DFT results

InAl2B2Sb4P (Imm2)
functional: MACE-MPA-0 (machine-learned potential)
lowest zone-center optical phonon frequency (negative if imaginary): 52.27 cm-1